Simulation summary

Compound; Symmetry; System; Method; Remark; Result
trigonal cobalt platinum oxide CoPt2O6; P-31m, no. 162; -; GGA-PBEsol; -; "average DOS within approximately ±0.2 eV of the Fermi level 0.631 states/eV per atom; DOS spin polarization near EF -22.29 %; arithmetic mean of the Voigt and Reuss shear moduli 66.00 GPa; polycrystalline Young's modulus (Hill) 172.8 GPa; elastic modulus C11 293.6 GPa; elastic modulus C12 114.9 GPa"
Cd5Se2Te3; Imm2; (100) surface, 9.0 Å film; HSE; -; computed minimum vertical band gap 2.175 eV
FeCoSi; Pnma; (010) surface, 3.7 Å film; HISS; -; magnetic moment per atom 1.60 μB per atom
hexagonal scandium zinc nitride Sc4ZnN3; P6_3/mmc, no. 194; -; MACE-MPA-0 (machine-learned potential); -; "elastic modulus C44 68.19 GPa; Poisson's ratio (Hill) 0.194"
cubic TiNbWAl intermetallic; F-43m, no. 216; (110) surface, 4.5 Å thick film; r²SCAN; -; surface energy per unit area 2.31 J m⁻²
YAgZrS4; Imma; -; MS0; -; "onset energy of strong light absorption (abs. coeff. 10/μm) 2.465 eV; power reflection coefficient at 589 nm 26.80 %; optical constant n at 589 nm 3.128; extinction coefficient at 589 nm 0.234; optical constant n at 193 nm 2.298; extinction coefficient at 193 nm 1.390"
orthorhombic AlAs2Ga2Sb; Imm2, no. 44; -; r²SCAN; -; B0 66 GPa
monoclinic Pd5Al6 intermetallic; C2/m, no. 12; Si-for-Al substitution (Si_{Al}) (12-fold site), 1 out of 30; PET-OMat-S (machine-learned potential); -; substitutional energy 0.91 eV
rhombohedral S4Sb2Sr3Te2; R-3m, no. 166; neutral vacancy on the S sublattice (V_{S}) (next to 3 Sb and 3 Sr), 33 atoms per supercell, pure elements as reference; MACE-MPA-0+D3(BJ) (machine-learned potential); -; defect formation enthalpy ΔHf 2.66 eV
Rb2K2AuBr2Cl; P2/m; -; DFT-LDA; doubtful; hole effective mass (harmonic mean over directions) 1.443 m_e
orthorhombic PdIn2 intermetallic; Fddd, no. 70; (010) surface, 7.4 Å thick film; WC; doubtful: it includes the strain energy of another functional's geometry; surface energy per unit area 0.95 J m⁻²
CaMg2Cu4; I4/mmm; (100) surface, 6.6 Å film; GGA-PBEsol; -; computed energy band gap 0.00 eV
monoclinic NiCu2Sn4 intermetallic; C2/m, no. 12; (010) surface, 6.2 Å thick film; r²SCAN+rVV10; -; work function φ 4.53 eV
triclinic strontium lanthanum copper telluride SrLaCuTe3; P-1, no. 2; neutral antisite La on the Sr sublattice (La_{Sr}), 36 atoms per supercell, pure elements as reference; WC; doubtful: it includes the strain energy of another functional's geometry; defect formation enthalpy ΔHf 0.50 eV
triclinic ordered Pb2SnS1.5Se1.5; P1, no. 1; -; GGA-PBEsol; -; "lattice parameter a 4.197 Å; length of lattice vector b 7.289 Å; c lattice constant 11.14 Å"
Zr6RuTe2; P31m; I substituting for Te, 1 in 6; HSE; -; substitutional energy 1.86 eV
monoclinic rubidium silver mercury telluride RbAgHgTe2; C2/m, no. 12; -; r²SCAN; -; minimum interatomic distance 2.756 Å
hexagonal CaLaRh4In2 intermetallic; P-6m2, no. 187; (11-20) surface, 6.8 Å thick film; GGA-PBEsol; -; work function φ 3.76 eV
hexagonal CScSeY; P6_3mc, no. 186; (11-20) surface, 9.0 Å thick film; SOGGA; -; valence band maximum below the vacuum level 3.97 eV
Sc8Si4TeSe3; R-3m; -; PET-OMat-S (machine-learned potential); -; θD from elastic constants 376.6 K
cubic rhenium trioxide; -; Br-for-O substitution (Br_{O}), 1 out of 24; GGA-PBEsol; doubtful; substitutional energy 3.82 eV
Cr2Co3Ir3; Fmmm; -; r²SCAN+rVV10; doubtful; enthalpy of formation -0.08 eV atom⁻¹
W3MoGe2Si6; Pm; neutral Si vacancy (next to 2 Ge, 3 Si and 5 W), 24-atom cell; r²SCAN; -; "average nearest-neighbor outward relaxation at the defect site -0.017 Å; maximum atomic displacement in the host lattice 0.147 Å"
M'-lutetium tantalate; P2/c, no. 13; -; DFT-LDA; doubtful: it includes the strain energy of another functional's geometry; enthalpy of formation -3.59 eV atom⁻¹